Calculated properties

formula & system & method & remark & base-10 logarithm of the zero-point-corrected forward rate in s⁻¹ at 125 °C & base-10 logarithm of the zero-point-corrected forward rate in s⁻¹ at 400 °C & log10 of the ZPE-corrected reverse rate constant in s⁻¹ at 125 °C & log10 of the ZPE-corrected reverse rate constant in s⁻¹ at 400 °C \\
\hline
dangling bond of Ge3≡Ge• type near the Ge(001)/GeO$_2$ interface & 1.5 Å into the Ge from interface 2, total charge 0, reaction: Ge-H → H in one of that atom's back bonds & r2SCAN + transition-state theory with a kT/h prefactor & one path at one site in one model; not checked against measurements & -4.3 & 3.0 & 9.7 & 11.3 \\